{"formula": "β-Ga2O3", "sg": "C2/m", "case": "complex formed by a missing oxygen atom and substitutional fluorine on the oxygen site, minimum-energy configuration at every charge state", "xc": "hybrid DFT (HSE06)", "remark": "the pair may not be bound; its two charges lie on unlike sites or axes; not checked against measurements", "(+3/+1) charge transition level above the VBM at -1.5% hydrostatic volume change [eV]": 2.217, "(+3/+1) charge transition level above the VBM at +1.5% hydrostatic volume change [eV]": 2.326, "ε(+3/+1) − E_VBM at -2% biaxial (001) strain [eV]": 2.224, "ε(+3/+1) − E_VBM at +2% biaxial (001) strain [eV]": 2.272, "defect level E(+3/+1) − Ev, uniaxially stressed along [100] to -1% strain [eV]": 2.316, "defect level E(+3/+1) − Ev, uniaxially stressed along [100] to +1% strain [eV]": 2.226}
{"formula": "monoclinic ZrO2", "sg": "P21/c", "case": "Cr on Zr's site, in its lowest form at each charge", "xc": "hybrid DFT (HSE06)", "remark": "the supercell may bias an open shell's anisotropy; not checked against measurements", "(-1/-2) charge transition level above the VBM at -1.5% hydrostatic volume change [eV]": 4.570, "(-1/-2) charge transition level above the VBM at +1.5% hydrostatic volume change [eV]": 4.331, "ε(-1/-2) − E_VBM at -2% biaxial (001) strain [eV]": 4.971, "ε(-1/-2) − E_VBM at +2% biaxial (001) strain [eV]": 4.025, "defect level E(-1/-2) − Ev, uniaxially stressed along [100] to -1% strain [eV]": 4.506, "defect level E(-1/-2) − Ev, uniaxially stressed along [100] to +1% strain [eV]": 4.392}